Relaxed structures from a DFT study of the reaction Ni(CH2CHCH2)(Cp)* → Ni(cyclo[CCHCHCHCH])(CH2CHCH2)* + H* on Ni/Si-terminated NiSi(111) precovered with 5.2 Cl per nm²

They can include metastable forms and reference structures, such as a clean host or a free molecule. Learned potentials proposed many of the starting structures, and made any amorphous part.

A slab (Cl6Ni42Si48), relaxed in rev-vdW-DF2 with the first 51 atoms held:
96
Lattice="12.2077 0 0 -3.6401 9.4845 0 0 0 27.5" pbc="T T F"
Si 10.925 0.632 6
Si 5.643 3.794 6
Si 0.36 6.955 6
Ni 10.224 2.833 6.214
Ni 4.942 5.995 6.214
Ni -0.341 9.156 6.214
Si 5.426 0.475 6.349
Si 0.144 3.637 6.349
Si 7.069 6.798 6.349
Si 1.746 1.488 6.425
Si 8.671 4.65 6.425
Si 3.389 7.811 6.425
Ni 3.874 2.291 6.56
Ni -1.409 5.453 6.56
Ni 5.516 8.614 6.56
Si 8.455 1.331 6.774
Si 3.172 4.492 6.774
Si -2.11 7.654 6.774
Ni 6.365 2.25 7.511
Ni 1.083 5.412 7.511
Ni 8.008 8.573 7.511
Ni -0.119 1.743 7.78
Ni 6.806 4.905 7.78
Ni 1.523 8.066 7.78
Si 9.998 2.662 8.517
Si 4.716 5.824 8.517
Si -0.567 8.985 8.517
Ni 2.372 1.702 8.731
Ni 9.297 4.863 8.731
Ni 4.015 8.025 8.731
Si 6.102 0.357 8.942
Si 4.499 2.505 8.866
Si 0.82 3.518 8.942
Si -0.783 5.667 8.866
Si 7.745 6.68 8.942
Si 6.142 8.828 8.866
Ni 8.229 1.16 9.077
Ni 2.947 4.321 9.077
Ni -2.336 7.483 9.077
Si 0.603 0.2 9.291
Si 7.528 3.361 9.291
Si 2.246 6.522 9.291
Ni 10.721 1.119 10.028
Ni 5.438 4.28 10.028
Ni 0.156 7.441 10.028
Ni 4.236 0.612 10.296
Ni -1.046 3.773 10.296
Ni 5.879 6.934 10.296
Si 2.147 1.531 11.033
Si 9.072 4.692 11.033
Si 3.789 7.854 11.033
Ni 6.75 0.589 11.188
Ni 8.364 6.901 11.196
Ni 1.42 3.757 11.272
Si 8.867 1.392 11.414
Si 5.173 2.381 11.446
Si 3.577 4.546 11.421
Si -0.128 5.564 11.393
Si -1.715 7.685 11.409
Si 6.794 8.713 11.449
Ni -3.264 9.475 11.525
Ni 7.309 3.209 11.588
Ni 2.038 6.383 11.614
Si -0.329 2.211 11.769
Si 6.602 5.409 11.781
Si 1.348 8.583 11.79
Ni 4.458 6.334 12.663
Ni -0.83 9.414 12.68
Ni 3.281 2.585 12.822
Ni 9.675 3.122 12.765
Ni -2.002 5.799 12.843
Ni 4.941 8.971 12.862
Si 6.61 0.404 13.545
Si 8.204 6.704 13.539
Si 1.235 3.385 13.625
Ni 0.471 5.623 13.554
Ni 7.421 8.89 13.638
Ni 5.697 2.542 13.68
Si 0.908 0.303 13.823
Ni -0.581 1.933 13.943
Ni 6.392 5.084 13.947
Si 7.789 3.197 13.998
Si 4.213 4.345 13.997
Ni 1.221 8.195 13.97
Si 2.57 6.111 14.064
Si -0.962 7.434 14.076
Si 4.225 0.926 14.24
Si 9.499 1.107 14.205
Si -1.114 4.182 14.274
Si 5.84 7.347 14.276
Cl 7.639 4.361 15.868
Cl 2.34 7.345 15.878
Cl -1.521 7.675 16.102
Cl 8.987 1.178 16.255
Cl -1.229 4.176 16.35
Cl 5.656 7.291 16.35
